[HISS] SrMg2Hg2 (space group I4/mmm): atomic volume = 27.0 Å3/atom
[DFT (PBEsol)] Ag2CuAl4 (space group R3m), -3% biaxial strain in the (0001) plane: atomic volume = 14.9 Å3/atom
[revTPSS] Pd3Ag2Pb (space group Cmmm) (remark: doubtful: it includes the strain energy of another functional's geometry): formation energy from the elements = -0.16 eV per atom
[r2SCAN meta-GGA] TaNi2Al3 (space group P4/mmm): formation energy from the elements = -0.57 eV per atom
[HSE06 hybrid DFT] Gd2CrO6 (space group I-42m): computed Eg = 3.47 eV
[HSE06 hybrid DFT] EuCuSF (space group P4/nmm), -1% [001] uniaxial strain: largest atomic spin magnetic moment = 6.706 μ_B
[HSE06 hybrid DFT] AuPd4 (space group Immm) (remark: doubtful: it relaxed to a cell whose proportions differ from the given one's by over 8%): electronic DOS in a window of about ±0.2 eV centered on the Fermi energy = 0.959 states/eV per atom, ΔE (vs. I4/mmm phase) = -8.28 meV/atom
[r2SCAN meta-GGA] LiAgInTaTe4 (space group P222): atomic volume = 34.1 Å3/atom
[DFT (PBEsol)] SnPTe3 (space group P2_1/m): electronic DOS in a window of about ±0.4 eV centered on the Fermi energy = 0.365 states/eV per atom
[PET-MAD-S 1.6 (machine-learned potential)] Mg6SnSiNF (space group F-43m): longitudinal acoustic velocity (polycrystalline average) = 6.221 km s⁻¹, speed of sound (shear waves, polycrystal) = 3.615 km s⁻¹, Debye temperature (elastic) = 471.6 K
[LDA (VWN)] Rb (space group I4/mmm): computed Eg = 0.00 eV; vs lab value: Rb (Im-3m): band gap 0 eV (a metal, no gap)
[DFT-LDA] GeBiSe3 (space group R-3): atomic volume = 25.9 Å3/atom
[r2SCAN meta-GGA] CaAu5 (space group P6/mmm): formation energy from the elements = -0.43 eV per atom
[r2SCAN meta-GGA] In2Al3N5 (space group C2/m), under biaxial strain of -1% in the (001) plane: reciprocal of the direction-averaged inverse hole effective mass = 0.607 m_0, E(ε) − E(0) = 2.799 meV/atom, mean in-plane stress σ∥ (positive = tensile) = -4.310 GPa
[MACE-MPA-0 (machine-learned potential)] V2WO8 (space group Cmm2), under biaxial strain of +1% in the (001) plane: atomic volume = 13.5 Å3/atom
[PBEsol+DMFT] Pb2RuTaO6 (space group P4/mmm), +1% biaxial strain in the (110) plane: maximum long-time d-shell magnetic moment in the paramagnetic phase = 0.552 μ_B, largest instantaneous d-shell moment m_inst = 1.348 μ_B, quasiparticle mass renormalization = 1.824